First-principles data

Q: What does r²SCAN+SOC give for neutral germanium on the silicon site in Ba2CuGeSi2 (Fmmm) (24-atom cell)?
A: The density of states within about 0.4 eV of the Fermi level is 0.303 states/eV per atom.